First-principles data

Compound, Symmetry, Functional, Result, expt.
TlSmSe2, R-3m, PBE, mass per unit volume 6.94 g cm⁻³; energy above the convex hull of competing phases -61 meV/atom, TlSmSe2 (monoclinic): density = 6.94 g/cm³ (X-ray)
NaInTe2, I-42d, r2SCAN+rVV10, mass per unit volume 4.38 g cm⁻³; energy above the convex hull of competing phases 20 meV/atom; cohesive energy 2.89 eV/atom, -
K2Mn3S4, Ibam, PBE, mass per unit volume 3.00 g cm⁻³; energy above the convex hull of competing phases -85 meV/atom; cohesive energy 3.80 eV/atom, "K2Mn3S4 (orthorhombic): density = 2.83 g/cm³ (single crystal, X-ray)"
K2RuTaO6, Fm-3m, r2SCAN, mass per unit volume 6.22 g cm⁻³, -
Sr(OH)F, Cm, r2SCAN+rVV10, mass per unit volume 4.30 g cm⁻³; cohesive energy 4.83 eV/atom, -
SrCaF4, Pnma, r2SCAN, mass per unit volume 4.09 g cm⁻³; cohesive energy 5.42 eV/atom, -
SrEuCo4P4, P4/mmm, r2SCAN, mass per unit volume 6.24 g cm⁻³; energy above the convex hull of competing phases -1 meV/atom; cohesive energy 4.52 eV/atom; total density of states (TDOS) at E_F 0.55 per eV per atom, -
C8O4Se2, Pnnm, r2SCAN+D4, mass per unit volume 2.54 g cm⁻³; energy above the convex hull of competing phases 592 meV/atom, -
Sc4Hf3Os5, P4/mmm, r2SCAN, mass per unit volume 12.75 g cm⁻³; energy above the convex hull of competing phases 102 meV/atom; cohesive energy 6.83 eV/atom; total density of states (TDOS) at E_F 0.36 per eV per atom, -
norsethite BaMg(CO3)2, R-3m, PBE, mass per unit volume 3.71 g cm⁻³; energy above the convex hull of competing phases 7 meV/atom; cohesive energy 5.94 eV/atom, "BaMg(CO3)2 (norsethite, R32): density = 3.84 g/cm³ (calculated from lattice constants, X-ray density)"
MgGa2S4, I-4, vdW-DF3-opt2, mass per unit volume 3.15 g cm⁻³; energy above the convex hull of competing phases 10 meV/atom, -
Na2BrCl, R-3m, PBE, mass per unit volume 2.65 g cm⁻³; energy above the convex hull of competing phases 6 meV/atom; cohesive energy 2.95 eV/atom, -